First-principles data

Mn₂GeS₄ (space group I4̄2m) was studied in DFT (PBEsol), where its magnetic moment equals 0.00 Bohr magnetons per atom.

Within r²SCAN+SOC, ZrNb₂ReS₈ (space group P3m1) (+1.6% isotropic strain within the (0001) plane) (remark: doubtful: the cells may be in different spin or electronic states, so their differences needn't come from the stated change) is found to have a magnetic moment of 0.12 Bohr magnetons per atom.

Within WC, YCrF₆ (space group R3̄) (-1.5% isotropic strain within the (0001) plane) is found to have a magnetic moment of 0.38 Bohr magnetons per atom.

VHf₂S₂Se₄ (space group C2) (fixed SnHf₂S₂Se₄ cell) was studied in DFT-LDA, where its magnetic moment equals 0.11 Bohr magnetons per atom.